DFT results

DFT-r2SCAN gives monoclinic PtAu₅ (space group C2/m) a minimum first-shell distance around Pt of 2.840 Å and a d_max from Pt to its first coordination shell of 2.963 Å.